crystal  symmetry  system  method  remark  result
NiPdGe2  Pmn21, #31  -3% (001) biaxial strain  SevenNet-l3i5 (machine-learned potential)  -  strain energy E_s 10.05 meV/atom; average in-plane stress (tensile positive) -3.552 GPa
Co2NiSi6  P-3m1, #164  -1% (0001) biaxial strain  GFN1-xTB (tight binding)  -  strain energy E_s 2.130 meV/atom; average in-plane stress (tensile positive) -2.486 GPa
Pb2Sn4S3Se3  Pm, #6  uniaxial strain ∥ [001]: -1.5%, transverse dimensions constant  DFT-LDA  -  strain energy E_s 1.449 meV/atom; applied uniaxial stress (σ > 0 for tension) -1.317 GPa
rock-salt niobium monocarbide  Fm-3m, #225  -1.6% (001) biaxial strain  MEAM (force field)  -  strain energy E_s 11.76 meV/atom; average in-plane stress (tensile positive) -10.27 GPa
Mg2InGa3O8  R-3m, #166  +0.8% (0001) biaxial strain  GGA-PBEsol  -  strain energy E_s 1.256 meV/atom; average in-plane stress (tensile positive) 2.544 GPa
greenockite (cadmium sulphide)  -  -2.4% (0001) biaxial strain, out-of-plane dimension fixed  GGA-PBE  -  strain energy E_s 13.44 meV/atom; average in-plane stress (tensile positive) -3.270 GPa
θ-aluminum oxide  -  +4.5% (001) biaxial strain  PET-OMat-S (machine-learned potential)  -  strain energy E_s 47.64 meV/atom; average in-plane stress (tensile positive) 16.82 GPa
wurtzite boron nitride  -  uniaxial [11-20] strain of -1.6%  GFN1-xTB (tight binding)  -  strain energy E_s 4.230 meV/atom; applied uniaxial stress (σ > 0 for tension) -14.51 GPa
Pb3SnO4  Pm, #6  +1% (001) biaxial strain  DFT-LDA  -  strain energy E_s 1.328 meV/atom; average in-plane stress (tensile positive) 1.202 GPa
FeCo2Ni  Cmmm, #65  -1.5% (001) biaxial strain  MACE-MPA-0 (machine-learned potential)  -  strain energy E_s 5.271 meV/atom; average in-plane stress (tensile positive) -5.166 GPa
Co3NiC2  Pm, #6  +2.4% (001) biaxial strain, out-of-plane dimension fixed  SevenNet-0 (machine-learned potential)  -  strain energy E_s 18.12 meV/atom; average in-plane stress (tensile positive) 12.28 GPa
GeSi3  P2/m  -2.4% biaxial strain in the (100) plane, other dimensions held  r²SCAN  -  strain energy E_s 18.68 meV/atom; average in-plane stress (tensile positive) -6.311 GPa
SnGeSe2  -  two-dimensional crystal, uniaxially strained by -1% along a shortest lattice vector  DFT-LDA  -  strain energy E_s 0.433 meV/atom; uniaxial membrane stress (negative in compression) -0.323 N/m
La4LuSc3O12  P-1  +1% uniaxial strain along [001]  GGA-PBEsol  -  strain energy E_s 0.651 meV/atom; applied uniaxial stress (σ > 0 for tension) 1.795 GPa
SnSiO4  Cmmm, #65  uniaxial [100] strain of +0.8%  PBE+D3  -  strain energy E_s 0.811 meV/atom; applied uniaxial stress (σ > 0 for tension) 3.132 GPa
AgAu2N  P4/mmm, #123  +0.5% (001) biaxial strain  GGA-PBEsol  -  strain energy E_s 0.747 meV/atom; average in-plane stress (tensile positive) 1.364 GPa
4H-ZnS  P63mc  +3.6% biaxial strain in the (0001) plane  GGA-PBE  -  strain energy E_s 21.39 meV/atom; average in-plane stress (tensile positive) 4.617 GPa
LiHfZr2  Pmm2, #25  uniaxial [001] strain of +0.75%  MACE-MPA-0 (machine-learned potential)  -  strain energy E_s 0.206 meV/atom; applied uniaxial stress (σ > 0 for tension) 0.407 GPa
CoPdSi2  P21, #4  +0.5% (001) biaxial strain  MACE-MPA-0 (machine-learned potential)  -  strain energy E_s 0.335 meV/atom; average in-plane stress (tensile positive) 0.863 GPa
InAlPSb  P3m1  +2.25% biaxial strain in the (11-20) plane, other dimensions held  PET-OMAD-S (machine-learned potential)  -  strain energy E_s 10.89 meV/atom; average in-plane stress (tensile positive) 2.737 GPa
SnSi3O8  P3  -3% biaxial strain in the (0001) plane  PET-OMAD-S (machine-learned potential)  -  strain energy E_s 5.339 meV/atom; average in-plane stress (tensile positive) -1.777 GPa
chalcopyrite copper indium diselenide  -  +3% (001) biaxial strain  GGA-PBEsol  -  strain energy E_s 7.778 meV/atom; average in-plane stress (tensile positive) 1.741 GPa
Ag2CuSn  P21/m  +3% biaxial strain in the (100) plane  LAK  doubtful: it includes the strain energy of another functional's geometry  strain energy E_s -26.76 meV/atom
L12 PtAu3  Pm-3m  +0.5% uniaxial strain along [111]  GGA-PBEsol  -  strain energy E_s 0.149 meV/atom; applied uniaxial stress (σ > 0 for tension) 0.601 GPa